Calculations on a (100)-oriented Cd2 Te3 Zn1 surface (Imm2) (thickness t = 4.5 Å) with DFT (PBE) (remark: doubtful: it includes the strain energy of another functional's geometry) yield a γ_surf of 0.24 J m-2. Calculations on a (100)-oriented Ge1 O4 Ti1 surface (Cmmm) (thickness t = 9.6 Å) with DFT (PBEsol) yield an ionization potential of 7.50 eV. With DFT (LDA), we obtain for a (11-20)-oriented C2 Si1 V1 surface (P3m1) (thickness t = 7.8 Å) a CBM depth below vacuum of 4.65 eV. Calculations on a (11-20)-oriented Ca2 I1 N1 surface (R-3m) (thickness t = 3.8 Å) with DFT (PBEsol) yield a γ_surf of 0.44 J m-2. Calculations on Ge11 Si5 (Pm) with DFT (r2SCAN) yield an enthalpy of formation of 0.02 eV per atom. With DFT (PBE), we obtain for Au2 Ge1 Na2 Pb1 (Cm) a density of states within about 0.2 eV of the Fermi energy of 0.281 states/eV per atom, a Hill shear modulus of 15.26 GPa and a modulus of elasticity (Hill average) of 40.82 GPa. With TPSS, we obtain for substitutional nickel on the zinc site in Be4 Pd1 Zn1 (F-43m) (1-in-4 replacement) a density of states within about 0.4 eV of the Fermi energy of 0.181 states/eV per atom. Calculations on a (10-10)-oriented Mn1 Te2 Zn1 surface (P-3m1) (thickness t = 7.1 Å) with DFT (PBE) yield a density of states within about 0.2 eV of the Fermi energy of 0.395 states/eV per atom, a spin polarization near the Fermi level of -14.93 % and a maximum spin magnetic moment on a single atom of 4.157 Bohr magnetons. Calculations on the (010) surface of Ti2SiGe (C2/m) (7.3 Å film) with DFT (PBE) yield a density of states within about 0.2 eV of the Fermi energy of 0.792 states/eV per atom. With DFT (r2SCAN), we obtain for a (11-20)-oriented Al1 As2 In2 Sb1 surface (P3m1) (thickness t = 8.6 Å) a γ_surf of 0.47 J m-2. With HSEsol, we obtain for the (001) surface of alpha-cristobalite SiO2 (P41212) (5.2 Å film) an ionization potential of 8.96 eV. In the lab, SiO2 (amorphous) shows an ionisation energy of 9.4 eV. With BLYP+D3, we obtain for Br3 Cs1 I3 Mg2 Rb1 (P-6m2) an elastic stiffness constant C33 of 49.01 GPa, an elastic stiffness constant C44 of 6.08 GPa, a max. Γ phonon freq. (computed cell) of 286.6 cm⁻¹, a Poisson's ratio νH in the Hill approximation of 0.290, a polycrystalline longitudinal elastic wave velocity vl of 2.932 km s⁻¹ and a shear sound speed (polycrystalline) of 1.595 km s⁻¹. With DFT (r2SCAN), we obtain for a neutral aluminum vacancy in Al1 B1 N2 (R3m) (simulation box of 28 atoms) an average outward breathing displacement of the defect's nearest neighbours of 0.030 Å and a largest host-atom relaxation distance of 0.160 Å. Calculations on a neutral interstitial lithium atom in Ge5 Si3 (P3m1) (germanium-rich, 32 atoms/cell) with SevenNet-l3i5 (machine-learned potential) yield an energy of formation of -0.32 eV. Calculations on Be4Se3S (P-43m) with HSE03 yield a theoretical max. energy gap near EF of 3.274 eV and a theoretical energy gap between occupied and unoccupied states of 3.274 eV. With PBE+D3, we obtain for akimotoite (MgSiO3) (R-3) (remark: doubtful: it includes the strain energy of another functional's geometry) an enthalpy of formation of -2.83 eV per atom. Experimentally, MgSiO3 (R-3) has a formation enthalpy of -1509 kJ/mol, or -3.128 eV/atom (akimotoite, 298 K). With rSCAN, we obtain for Al1 In1 Mg1 N4 Ti1 (P3m1) (remark: doubtful: it includes the strain energy of another functional's geometry) an enthalpy of mixing ΔH_mix from the P-6m2 end members MgIn2TiN4 and MgAl2TiN4 of 26.49 meV per atom. With DFT (PBEsol), we obtain for substitutional carbon on the nitrogen site in AlN (aluminum nitride) (1-in-18 replacement) an a of 3.133 Å, a lattice parameter c of 4.965 Å, a ⟨dNN⟩ (dopant site, 4-fold coordination) of 1.956 Å and an atomic volume change ΔΩ/Ω0 of 0.987 %. Calculations on V4Co2Ni2Si3Ge (Fmm2) with DFT (PBE) yield an average volume per atom of 13.7 Å³ per atom. With r2SCAN+rVV10, we obtain for a sheet of Mo2 S1 Se6 Te1 W2 (remark: doubtful) a CBM depth below vacuum of 3.84 eV. With DFT (r2SCAN), we obtain for a neutral indium vacancy in a sheet of Ge1 In2 Te4 (28-atom supercell, referenced to the pure elements) an energy of formation of 2.36 eV. With HSE06@PBE, we obtain for a (11-20)-oriented Al1 In1 O3 surface (R3c) (thickness t = 10.4 Å) a theoretical minimum direct band gap of 3.209 eV. Calculations on Cl1 H3 K2 Na2 (I4/mmm) with DFT (PBEsol) yield an orientationally averaged effective hole mass (harmonic average) of 1.111 m_e and a max. Γ phonon freq. (computed cell) of 813.3 cm⁻¹. Calculations on Sr2MgWO6 (I4/m) with HSE06@PBE yield a theoretical minimum direct band gap of 4.864 eV. In the lab, it shows an optical gap of 3.6 eV (onset of absorption, approximate). With DFT (PBE), we obtain for substitutional antimony on the silicon site (site 2 of 2) in Ge1 O8 Si3 (C2) (1-in-6 replacement) a cell spin magnetic moment of 1 Bohr magnetons and a maximum spin magnetic moment on a single atom of 0.334 Bohr magnetons. Calculations on the (001) surface of TiN (titanium mononitride) (thickness t = 4.2 Å) with DFT (PBE) yield a γ_surf of 1.32 J m-2. With DFT (r2SCAN), we obtain for a neutral Se vacancy in Cd4SSeTe2 (R3m) (32-atom cell) an average outward breathing displacement of the defect's nearest neighbours of -0.242 Å and a largest host-atom relaxation distance of 0.953 Å. With DFT (PBEsol), we obtain for the (110) surface of ScInAl2N4 (Imma) (8.7 Å film) a mean NN distance of 2.075 Å, a film thickness (nucleus to nucleus) of 6.827 Å and a shortest interatomic distance d_min of 1.979 Å. Calculations on a (10-10)-oriented Fe1 H8 Mg2 Sr1 surface (P-3m1) (thickness t = 7.8 Å) with DFT (PBEsol) (remark: doubtful) yield a CBM depth below vacuum of 2.20 eV. Calculations on a neutral nitrogen vacancy (site 1 of 2) in C1 Hf4 N3 (I4/mmm) (32-atom supercell, referenced to the pure elements) with DFT (r2SCAN) yield an energy of formation of 4.15 eV. Calculations on Bi2Te2Se (R-3m) with PET-MAD-S 1.6+D3(BJ) (machine-learned potential) yield an average volume per atom of 32.6 Å³ per atom. Calculations on Al2 F9 Fe1 (P-3m1) with HSE03 yield a maximum spin magnetic moment on a single atom of 4.398 Bohr magnetons.